DFT results

RPBE on rescaled r²SCAN geometries gives Al3Hf (#139) (TiAl3 prototype, Pearson symbol tI8) (remark: not checked against measurements) a bulk ballistic G/A along [110] (T = 300 K) of 0.454 ×10¹⁵ S/m².
HSE06 gives a Li-for-Al substitution (LiAl) in luzonite Ga0.75Al0.25As (atomically ordered alloy) (remark: not converged with the cell's size) a ZPL energy for electron capture by the -1 charge state of 1.41 eV, a Franck–Condon shift for electron capture at charge -1 of 0.39 eV, a mean energy of the phonons coupled to electron capture by a center of charge -1 of 26 meV, a lower-bound estimate of the Huang–Rhys parameter S for electron trapping in charge state -1 of 15.1, a classical electron capture barrier for charge state -1 of 0.67 eV and an emission maximum assuming radiative electron capture by a center of charge -1 of 1.02 eV.
r²SCAN ΔSCF on r²SCAN+rVV10 geometries gives a surface Si atom (bonded to 3 Si, and to C of the adsorbate; level with the adsorbate-free surface's top heavy atom) beside reacted CH2 (turned into CH3 (with H from the slab, on Si)) on hydrogen-terminated silicon (111) with one hydrogen atom on each outermost silicon atom (areal coverage of 0.87 per square nanometer) (remark: other products may be lower) a Si 2p3/2 core-level binding energy (CLBE, from the surface's pre-adsorption vacuum level, aligned to one measured peak) of 104.17 eV, a Si 2p3/2 binding energy shift relative to the substrate peak of 0.18 eV, an initial-state contribution to the Si 2p3/2 core-level shift relative to the substrate peak of -0.07 eV and a ΔBE_final(Si 2p3/2) vs. substrate peak of 0.25 eV.
rev-vdW-DF2 gives the band of the O-H stretch of hydrogen-bonded OH bonded to two Hf (one mode per cell) at the reacting site after the step O-H* + HfCp2Cl2 → O-Hf(C5H5)2Cl* + HCl on hydroxylated monoclinic HfO2(-111), with 2.3 terminal OH and 2.3 bridging OH per nm² (1.3 nm² cell) (remark: not checked against measurements; the product may have lower forms) an infrared intensity per cell for polarization perpendicular to the surface of 78 km/mol.
r²SCAN gives an O atom (bonded to 3 Ga; 3.02 Å from the defect) at an O vacancy with one H 2.9 Å away (charge -1; as H on metal; the missing O was bonded to 3 Ga; the metals nearest to the vacant site are Ga at 1.6 Å, Ga at 1.6 Å, Ga at 2.1 Å, Ga at 3.4 Å and Ga at 3.4 Å) in Ga-Zn-O in the amorphous phase (Ga:Zn at. ratio 5:1) (remark: not checked against measurements; a learned potential made the glass; metals trap two of the electrons; without the cell's charged background, about 0.2 eV higher per unit of positive charge; with the core hole its sign may differ) an O 1s XPS binding energy shift (initial-state approximation) referenced to the mean of all O sites in the defect-free film of -0.10 eV and a ΔEB(O 1s, initial state) with respect to the same site in the defect-free cell of -0.47 eV.
r²SCAN on HSE06 geometries gives a complex of a N-for-O substitution and a Sn-for-Ga substitution (NO–SnGa) in beta-Ga2O3 (#12) (charge +1, spin 1/2, on the Ga site with 6 O at a mean 2.00 Å and the O site with 3 Ga at a mean 1.87 Å, about Cs symmetry, nucleus: N with 2 Ga at 1.89 Å and 1 Sn at 2.05 Å, part of the defect and with the most spin) a CQ(¹⁴N) of 3.90 MHz and an atomic spin population (Voronoi partitioning) of 0.856 electrons.
RPBE on r²SCAN+rVV10 geometries gives a short-circuited W(110)/HfO2(001)/W(110) capacitor with a polar Pca2_1 film (8 cation planes thick, bcc W strained to fit the film, abrupt single-domain model, polarization counted from cubic fluorite, with 1/2 O removed and 1/2 N added for each outermost cation at its top interface) (remark: not checked against measurements) a shift in the average of the top and bottom electron barriers on switching the polarization from down to up of -0.48 eV and an energy difference between the two polarisation directions (upward minus downward) of 0.25 J/m².
HSE06 gives a Te-for-O substitution (TeO) in bixbyite In2O3 (#206) (M_tot = 1 μ_B at q = +3, M_tot = 0 μ_B at q = +2, metastable state at q = +2) (remark: it has rearranged away from the named sites; one charge is never the lowest (negative U); the host also self-traps holes; from an extrapolated curve; such barriers missed their lab check, and real ones can be far lower) a Marcus barrier for hole capture in charge state +2 of 0.11 eV.
r²SCAN on r²SCAN+rVV10 geometries gives a free-standing (101) film of 8 cation layers cut from polar orthorhombic (Pca21) Hf0.5Zr0.5O2 (polar axis c, Hf and Zr in alternate planes, with 1 × (OH⁻ added on the positive face and H⁺ added on the negative face) per 37 Å² cell) (remark: not checked against measurements; the bare film is only metastable) a reaction energy ΔE per +/− charge pair deposited on the surfaces of the adsorbate-free slab, with H2O as reactant (negative if downhill) of -3.181 eV.
ωB97X-D3(BJ) gives the reactant complex of the gas-phase oxidative addition Rh(hfac)(CO) + H2O → RhH(hfac)(OH)(CO) (singlet; hfac: hexafluoroacetylacetonate) a r(O–H) of the scissile bond of 0.97 Å, a Mayer bond order (MBO) of the O–H bond cleaved during the reaction of 0.95, a Rh–O distance (bond formed in the reaction) of 2.13 Å, a MBO(Rh–O) for the bond formed during the reaction of 0.41, a Rh–H distance (bond formed in the reaction) of 2.52 Å and a MBO(Rh–H) for the bond formed during the reaction of 0.00.
r²SCAN+rVV10 predicts that the band of the bend of OH bonded to Si (mixed with the Si-O stretch of OH bonded to Si; motion of the slab's own bonds; the lower in wavenumber of 2 such; 2 modes per cell) at the reacting site before the step O-HfCl3* + glycol → O-HfCl2(OCH2CH2OH)* + HCl (earlier: HfCl4 binds at O-H and loses Cl as HCl) on α-cristobalite SiO2(101) with 4.9 single silanols per nm² (1.6 nm² cell) (remark: such values missed their lab check in r2SCAN+rVV10; less sure, as it couples to atoms that were held) has a harmonic band position averaged over modes with intensities as weights of 860 cm^-1.
RPBE//rev-vdW-DF2 predicts that an adlayer of atomic F on Al/Cu-terminated θ-CuAl2(101) (slab area 1.41 × 10⁻¹⁴ cm² per cell) (remark: not checked against measurements) has an E_f per adsorbate at 0.7 nm⁻² (average, referenced to F2(g)) of -4.04 eV.
rev-vdW-DF2 predicts that an ordered monolayer of the carboxylic acid C8H8O2 (R-COOH → RCOO* + ½ H2, R = benzyl) on clean RuAl(110) (remark: not checked against measurements; r2SCAN+rVV10's magnetism here may be an artefact; a small difference, which magnifies errors; at one density or more, a ring has leant over, and binds through its carbons) has a reaction energy per additional molecule as coverage goes from 3.19 to 3.99 nm⁻² (negative if favourable) of -0.9 eV.
RPBE ΔSCF on r²SCAN+rVV10 geometries predicts that a C atom (bonded to 3 H and N) of intact adsorbed MeNH2 on adsorbate-free Mo (110) facet (areal coverage of 0.89 per square nanometer) (remark: its lab check passed, but had no case like this) has a C 1s core-level binding energy (CLBE, Fermi-level reference, aligned to one measured peak) of 285.94 eV.
RPBE predicts that Cd substituting for Ti at the (11-21)[1-100] symmetric tilt grain boundary in hcp Ti (1 Cd/(0.25 nm² GB), tension ⊥ GB, T = 0 K, fixed lateral cell, 36-site bicrystal, min. width 5.1 Å, GB–GB distance 13 Å, ε vs. clean bicrystal length, tension > 0) (remark: a lower structure of the boundary may exist; the cell's two boundaries interact; the boundary hardly binds this guest, so it's unlikely to reach this coverage) has a tensile stress at 0% strain of -0.7 GPa, a tensile stress at 3% strain of 3.7 GPa, a tensile stress at 6% strain of 7.2 GPa, a tensile stress at 9% strain of 9.3 GPa, a tensile stress at 12% strain of 10.8 GPa and a tensile stress at 12.75% strain of 11.2 GPa.
PBEsol on r²SCAN geometries predicts that Ga diffusion via vacancies in Ti5Si3 (#193) (replacing titanium, with a titanium-site vacancy as its partner) (remark: not checked against measurements; an upper bound; activation energies built on it missed their lab check) has a migration energy along [001] of 2.49 eV, an upper bound on the 3D migration barrier of 2.83 eV and an energy of the highest solute–vacancy exchange transition state above the lowest-energy solute–vacancy pair of 0.90 eV.